{"compound": "Sc-Hf-Fe compound ScHf4Fe5", "space_group": "P4/mmm", "method": "r2SCAN", "magnetization M [μB per atom]": 0.00}
{"compound": "MgZnMn4S8", "space_group": "I-4m2", "method": "r2SCAN", "magnetization M [μB per atom]": 0.00}